Simulation summary

Compound	Space group	Method	Remark	Result
Ag3Al	Pm-3m	LDA (VWN)	-	DOS near EF (about ±0.2 eV) 0.301 states/eV per atom; mean carrier speed at the Fermi energy 11.55 10⁵ m/s
K2O4Te	I4/mmm, No. 139	PBEsol	-	hole effective mass mh* harmonically averaged over directions 2.148 m_e; Hill-averaged shear modulus GH 41.35 GPa; Young's modulus E in the Hill approximation 103.6 GPa; elastic constant C11 204.6 GPa; elastic constant C12 20.92 GPa; elastic constant C13 26.10 GPa
Al3Co2Ru	P4/mmm, No. 123	AM05	-	formation energy per atom -0.62 eV atom⁻¹
NiSbSn	R-3m, No. 166	PBEsol	-	lowest q = 0 optical phonon frequency ν_opt (minus sign if imaginary) 75.27 1/cm; phonon contribution to the basal-plane electrical resistivity at 300 K 19.16 μΩ·cm; phonon-induced electrical resistivity in the c direction at 300 K 15.28 μΩ·cm; electron-phonon coupling parameter 0.451; electron mean free path at 300 K 7.046 nm
Pd5Sn	C2/m	HSE12s	-	DOS near EF (about ±0.2 eV) 0.355 states/eV per atom
K2HSeI	P21/m	PBEsol	-	formation energy per atom -1.06 eV atom⁻¹
Br4Cl2Rb2Sn	C2/m, No. 12	PBEsol	-	calculated lowest direct band-gap energy E_dir 1.482 eV
NiPd2Ti	P4/mmm, No. 123	EAM (force field)	without LO-TO splitting	highest phonon wavenumber at q = 0 (without LO–TO splitting) 277 1/cm
Ba3HfTiSnO9	P3m1	HISS+SOC	-	calculated energy band gap 5.33 eV
Ba2FeO3	Immm, No. 71	PET-OMat-S (machine-learned potential)	-	bulk elastic modulus 74 GPa
palmierite-type Ba3Nb2O8	-	r²SCAN	-	lowest q = 0 optical phonon frequency ν_opt (minus sign if imaginary) -48.78 1/cm; average electronic part of the relative permittivity 3.560; directionally averaged long-wavelength refractive index 1.887; birefringence Δn (ne − no) 0.031
CuHfPtZn	F-43m, No. 216	r²SCAN	-	mass density 13.49 g/cm³; mean nearest-neighbour (NN) spacing 2.718 Å; length of lattice vector a 6.277 Å; Hf-site bond length averaged over the 8 nearest neighbours 2.718 Å